1. gaseous IrBr, name: iridium monobromide: ωB97M-V//ωB97X-D3(BJ) contribution of iridium 5d atomic orbitals to the molecular orbital that loses an electron on vertical ionization 60 %, contribution of iridium 6s atomic orbitals to the molecular orbital that loses an electron on vertical ionization 34 %, contribution of bromine 4p atomic orbitals to the molecular orbital that loses an electron on vertical ionization 6 %, RMS radius of the orbital vacated by vertical ionization 1.4 Å
2. Y3Ag3Ga8 (space group Immm), r2SCAN structure, axes a < b < c: r²SCAN + SOC + Boltzmann transport with a constant mean free path (remark: not checked against measurements) transverse orbital magnetoresistance Δρ/ρ at Bλ = 100 T nm (averaged over three axes) 3.9 %, transverse orbital magnetoresistance Δρ/ρ at Bλ = 1000 T nm (averaged over three axes) 81 %, orbital magnetoresistance with field parallel to current (average of three axes, B times mean free path = 100 T nm) 1.8 %, orbital magnetoresistance with field parallel to current (average of three axes, B times mean free path = 1000 T nm) 28 %
3. surface reaction AlHI2_ads → AlHI_ads + I_ads on IrAl(110), Al/Ir termination: r²SCAN+rVV10//rev-vdW-DF2 (remark: this method puts whole depositions too far uphill; a bond is so stretched that an adsorbate may be little more than its pieces) ΔrE for separately adsorbed species -0.61 eV
4. interstitial carbon at the (310)[001] Σ5 symmetric tilt grain boundary of fluorite CoSi2, solute coverage of one atom per 0.89 nm²: DFT (PBEsol) (remark: not checked against measurements; the fracture surfaces are metastable) Rice-Wang ΔW_sep per solute, most favorable free-surface site on either side of the fracture (< 0 embrittling) -0.53 eV
5. splitting of the Ge–H bond in GeH(GeH3)F–H (a cluster mimicking Ge) by molecular water under aqueous conditions, microsolvated by 3 additional waters, in pure water, associative channel: ωB97M-V/SMD//B3LYP-D4 (remark: this method missed its lab check; no saddle was found, so a constrained structure stands in for it) electronic energy change from the separated reactants to the first transition state (forming the Ge-O bond) -17.8 kJ mol⁻¹
6. β-Ga2O3 (C2/m) with Sn on 1.67% of the Ga sites (6.3×10²⁰ cm⁻³), periodic array of neutral dopants, site beside 6 O, at the undoped r2SCAN lattice, site symmetry m, no spin-orbit coupling: TASK on r²SCAN geometries (remark: not checked against measurements) Fermi level relative to the conduction band minimum in the rigid-band model of the undoped host with the same number of electrons 0.773 eV, rigid-band density of states at the Fermi level of the undoped host at the same electron concentration 1.4e+21 per eV per cm³
7. diamond cubic silicon, N_{i}–N_{i}, charge-state-specific ground-state geometry: r2SCAN meta-GGA relaxation volume in charge state 0 13.4 Å3, biaxial strain coefficient of the defect formation energy ((001) plane, tensile positive), lowest value over all orientations, charge state 0 -203 meV/%, largest (most positive or least negative) strain derivative of the formation energy among defect orientations, (001) biaxial tension, q = 0 98 meV/%, dE_f/dε for uniaxial stress ∥ [110] (ε > 0 in tension, q = 0, min. over orientations) -155 meV/%, strain sensitivity of the defect formation energy under [110] uniaxial tensile stress, signed maximum over orientations (q = 0) 83 meV/%
8. surface reaction SiClCH2CHCH2_ads → SiCH2CHCH2_ads + Cl_ads on CoSi(100), Co/Si termination: r²SCAN+rVV10//rev-vdW-DF2 (remark: not checked against measurements; the slab's lower magnetic state isn't used) ΔrE for separately adsorbed species 0.32 eV
9. a shorted capacitor of polar (Pca21) Hf0.5Zr0.5O2 (001) between Hf(0001) electrodes, 8 cation planes thick, ordered alloy, hcp Hf strained to fit the film, abrupt single-domain model, polarization counted from cubic fluorite, at the interface that the polarization points toward: r²SCAN+rVV10 (remark: not checked against measurements; the electrode is strained by up to 5.1%) area density of Hf···Hf contacts spanning the film–electrode interface 15.1 per nm², length of the closest film–electrode Hf···Hf contact 2.99 Å, mean Hf–Hf contact length across the film/electrode interface 3.45 Å
10. clean TiN(100) slab versus an a-Si3N4 slab with mixed termination (4.3 NH2 + 4.3 NH per nm²), initial uptake of tricarbonyl(trimethylenemethane)ruthenium after the inhibitor butanal (100 Pa; a layer with a one-molecule gap in each cell wherever it stays), precursor pressure of 10 Pa: transition-state theory on rev-vdW-DF2//r²SCAN+rVV10 (no better than guessing on published processes) (remark: this method missed its lab check on sticking probabilities; first steps on ideal surfaces, not a film's selectivity; one patch of a glass that a learned potential made; the limits are for a further step that takes 1 s or no time; the slab has a lower form; this approach missed its lab check on selectivity; uptake on TiN(100) is rough) lower bound on log10 of the TiN(100):Si3N4 uptake-rate ratio at 150 °C -21.9, lower bound on log10 of the TiN(100):Si3N4 uptake-rate ratio at 250 °C -18.0, lower bound on log10 of the TiN(100):Si3N4 uptake-rate ratio at 350 °C -15.4, upper limit of log10 of the uptake rate on TiN(100) over that on Si3N4 at 150 °C -16.7, upper limit of log10 of the uptake rate on TiN(100) over that on Si3N4 at 250 °C -12.5, upper limit of log10 of the uptake rate on TiN(100) over that on Si3N4 at 350 °C -10.9
11. reaction Ti(N(CH3)2)3Cp(g) + 2 SiH2I2(g) → TiSi2(s) + CpH(g) + 3 CH3NCH2(g) + H2(g) + 4 HI(g): optB88-vdW//rev-vdW-DF2 (remark: this method missed its lab check, putting depositions too far uphill) electronic energy of reaction 7.11 eV, free energy change of the reaction at 200 °C, 1 bar of each gas 2.47 eV, free energy change of the reaction at 300 °C, 1 bar of each gas 1.64 eV, free energy change of the reaction at 400 °C, 1 bar of each gas 0.81 eV
12. Ge (space group Fd-3m), in biaxial tension in (110), equal strains in the plane, free along its normal: r2SCAN meta-GGA perpendicular strain ε⊥ at an in-plane biaxial strain of 12% -3.3 %, perpendicular strain ε⊥ at an in-plane biaxial strain of 14% -3.6 %, perpendicular strain ε⊥ at an in-plane biaxial strain of 16% -4.6 %, perpendicular strain ε⊥ at an in-plane biaxial strain of 18% -5.8 %
13. extra Mg atom in porous organosilicate glass (SiCOH) with two methyl groups to three Si, charge state +2, averaged over cells: DD-PBE0 on r²SCAN geometries (remark: not checked against measurements; the glass is a bond-switching model) barrier to diffuse 10 Å from its lowest-energy site 1.98 eV
14. amorphous multicomponent oxide with In, Ga and Zn cations in a mole ratio of 3:1:2, Ga atom (bonded to 4 O at 1.82 to 1.87 Å) (the lower in coupling of 2 such), melt-quench model no. 5, without defects: r²SCAN with semicore states (remark: such values missed their lab check; a learned potential made the glass) ⁷¹Ga quadrupolar coupling constant C_Q -10.0 MHz
15. clean (110) surface of tungsten, I atom (bonded to Hf, and to 3 W of the surface; one of 2 alike) of intact adsorbed HfI4, adsorbed at an areal density of 0.88/nm²: PBEsol ΔSCF on r²SCAN+rVV10 geometries (remark: its lab check passed, but had no case like this; partly dissociated, with a bond stretched by over 18%) I 3d5/2 BE (vs. EF, one-point calibration to experiment) 620.49 eV
16. amorphous In-Ga-Zn oxide (In:Ga:Zn = 3:1:1), Ga atom (bonded to 5 O at 1.90 to 2.05 Å), defect-free, quenched sample 1: r²SCAN with semicore states (remark: such values missed their lab check; a learned potential made the glass) ⁷¹Ga quadrupolar coupling constant C_Q 17.8 MHz
17. gas-phase reaction Cu(nacnac)(py) → Cu(nacnac) + pyridine, nacnac: N,N'-dimethyl-2,4-pentanediiminato, py: pyridine: ωB97M-V//PBE0-D3(BJ) (remark: this method missed its lab check) bond dissociation enthalpy, ΔH_298 83.2 kJ mol⁻¹, ΔG_rxn at 298 K and 1 bar 36 kJ mol⁻¹, ΔG_rxn at 500 K and 1 bar 1 kJ mol⁻¹, ΔG_rxn at 700 K and 1 bar -34 kJ mol⁻¹
18. B solute at the bcc Mo Σ17(530)[001] STGB, interstitial, 1.15 solute atoms/nm²: r²SCAN + Landauer transport (remark: this method missed its lab check on pure metals' clean boundaries; may not be converged) impurity-induced excess boundary resistance (resistance × area) -0.044 fΩ m², area-normalized resistance 0.816 fΩ m², average reflection probability R 49.4 %, ballistic Landauer conductance per unit area 0.6057 ×10¹⁵ S/m²
19. isolated Ni atom on defective free-standing ML GaSe (one V_Se, upper face): rev-vdW-DF2 on r²SCAN+rVV10 geometries (remark: not checked against measurements; a trap on the path costs more to leave; from below, a trap on the path costs more to leave) through-layer migration barrier for an atom landing on the upper face, relative to its landing site 1.26 eV, activation energy for passing through the sheet from below, starting from the landing site 0.20 eV
20. hydroxylated alpha-Al2O3 (0001) surface with 15.3 bridging OH groups per square nanometre, reaction O-H* + SiMe3Cl → O-SiMe3* + HCl (first ligand exchange), 1.37 nm² simulation cell: r²SCAN+rVV10 Si-O bond length of the newly formed bond in the product 1.64 Å
21. gas-phase reaction NbF4(OH) → NbF4 + OH: ωB97M(2)//PBE0-D3(BJ) (remark: not checked against measurements) bond dissociation enthalpy, ΔH_298 422.5 kJ mol⁻¹
22. an O vacancy in amorphous In-Ga-Zn oxide (In:Ga:Zn = 1:4:1), 174-atom sample no. 2, Fermi level at the conduction band minimum, against ½O2: DD-PBE0 (remark: a learned potential made the glass; not checked against measurements) minimum formation energy among the sites for charge +2 3.99 eV, minimum formation energy among the sites for charge 0 2.75 eV
23. free pair of neutral niobium atoms, lowest electronic state found, relative to the separated-atom limit: scalar-relativistic r²SCAN (remark: not checked against measurements) interaction energy at a separation of 0.7 Å 822.2 eV, interaction energy at a separation of 0.8 Å 503.0 eV, interaction energy at a separation of 0.9 Å 304.4 eV, interaction energy at a separation of 1 Å 182.6 eV, interaction energy at a separation of 1.1 Å 109.2 eV, interaction energy at a separation of 1.2 Å 64.62 eV
24. HCHO adsorbed on Al-terminated theta-CuAl2(001): RPBE//rev-vdW-DF2 (remark: the same calculation in rev-vdW-DF2 missed its lab check on binding energies) ΔG of adsorption at 200 °C and a pressure of 10 Pa, harmonic adsorbate model -0.55 eV, ΔG of adsorption at 300 °C and a pressure of 10 Pa, harmonic adsorbate model -0.29 eV, ΔG of adsorption at 400 °C and a pressure of 10 Pa, harmonic adsorbate model -0.02 eV